According to vdW-DF-cx, a (001)-oriented surface of K2HgSnSe4 (space group I-42m) (10.4 Å thin film) (remark: doubtful: the gap is so narrow that the bands may be crossed or inverted) has a calculated Eg^dir of 0.071 eV.

According to SevenNet-l3i5 (machine-learned potential), Li substituting for Ag (LiAg) in LaRhAgGa2 (space group Cmme) (1 out of 6) has a ΔE_sub of -0.05 eV.

At the r²SCAN level, Ga substituting for Si (GaSi) (next to 4 C) in Sn2Si3C2Ge3 (space group I-4m2) (1 out of 15) shows an a of 3.750 angstrom, a lattice parameter c of 26.76 angstrom, an average nearest-neighbor distance at the 4-coordinate dopant site of 2.245 angstrom and a ΔV_atom/V_atom of 0.677 %.

At the PBEsol level, Zn substituting for Cu (ZnCu) in Hf4Ir3Cu (space group Pmm2) (1 out of 4) shows a ΔE_sub of -0.02 eV.

According to PBEsol, Rh substituting for Hf (RhHf) (15-fold site) in Hf5Si3 (space group P6_3/mcm) (1 out of 20) has a ΔE_sub of 1.12 eV.

At the PBEsol level, BiMnSe3 (space group P2_1/m) shows an a of 5.984 angstrom, a length of lattice vector b of 3.638 angstrom, a lattice parameter c of 10.59 angstrom, a mass density of 7.217 g/cc, a mean nearest-neighbor separation of 2.589 angstrom and an angle β between the conventional lattice vectors a and c of 91.48 °.

According to HSE06, the (101) surface of Ti3Ru2Pt (space group P4/mmm) (5.9 Å film) has a calculated band gap Eg of 0.00 eV.

At the r²SCAN level, Cu5AlZnGa (space group Fmm2) shows a N(E) within ~0.4 eV of EF of 0.213 states/eV per atom.

At the r²SCAN level, the (010) surface of Sc2HfNiCu2Al3 (space group Amm2) (6.0 Å film) shows a mean nearest-neighbor separation of 2.548 angstrom, a geometric slab thickness excluding atomic radii of 4.660 angstrom and a minimum interatomic distance of 2.426 angstrom.

According to HSE06, Tl substituting for Cd in UCdO4 (space group R-3m) (1 in 4) has a calculated widest DOS gap near the Fermi level EF of 1.661 eV, a calculated electronic gap between occupied and empty levels of 0.782 eV, a net spin magnetisation per cell of 1 μ_B and a maximum site-projected spin moment of 0.243 μ_B.

At the r²SCAN level, the (100) surface of AuCu3In (space group Imma) (8.2 Å film) shows a calculated band gap Eg of 0.00 eV.

According to PBEsol, a (110)-oriented surface of Pt5NiCu4 (space group P4/mmm) (7.7 Å thin film) has an electron work function of 5.35 eV.

According to r2SCAN+D3(BJ), Ta2AgF12 (space group P-1) has a N(E) within ~0.4 eV of EF of 0.195 states/eV per atom.

At the HSE06 level, Cd substituting for Hg (CdHg) (site 2 of 2) in MgHg2Zn3Te6 (space group P3m1) (1 out of 8) (remark: doubtful: it includes the strain energy of another functional's geometry) shows a ΔE_sub of -0.62 eV.

According to PBEsol, a (11-20)-oriented surface of VCo2NiSi5 (space group P3m1) (7.5 Å thin film) has a surface energy of 2.17 J m⁻².

At the vdW-DF2 level, a (10-10)-oriented surface of hexagonal Laves phase ZrV2 (13.4 Å thin film) shows a N(E) within ~0.2 eV of EF of 1.537 states/eV per atom.

At the MACE-MPA-0 (machine-learned potential) level, a neutral vacant O site (VO) (next to 1 Ta) in Sr2TaO4 (space group I4/mmm) (35-atom host supercell, chemical potentials taken from the elemental phases) shows an E_form of 6.03 eV.

At the r2SCANh level, N substituting for O (NO) (site 1 of 4) in MoInO4 (space group P2_1/c) (1 out of 32) shows a calculated electronic gap between occupied and empty levels of 1.322 eV, a net spin magnetisation per cell of 7 μ_B and a maximum site-projected spin moment of 0.591 μ_B.

At the MS0 level, ThNAt (space group P4/nmm) (remark: doubtful: it includes the strain energy of another functional's geometry) shows a formation enthalpy of -1.84 eV per atom.

According to PBEsol, a neutral In-on-Sr antisite (InSr) in SrPt2ZnIn (space group I-4m2) (25-atom host supercell, chemical potentials taken from the elemental phases) has an E_form of 1.88 eV.

At the HSE06 level, Sb substituting for Mn (SbMn) in theta-manganese mononitride (1 out of 16) shows a N(E) within ~0.4 eV of EF of 0.175 states/eV per atom, a spin polarization ratio near the Fermi energy of 22.19 %, a net spin magnetisation per cell of 3.216 μ_B and a maximum site-projected spin moment of 4.142 μ_B.

According to HSE06, a (110)-oriented surface of CaSn2S3 (space group I4/mmm) (5.7 Å thin film) has an ionization energy of 4.61 eV.

At the HSE06 level, CsCoS2 (space group Immm) shows a N(E) within ~0.4 eV of EF of 0.011 states/eV per atom and a maximum site-projected spin moment of 2.749 μ_B.

At the r²SCAN level, a (010)-oriented surface of Ba2GaSnAs (space group P2_1/m) (4.6 Å thin film) shows a surface energy of 0.57 J m⁻².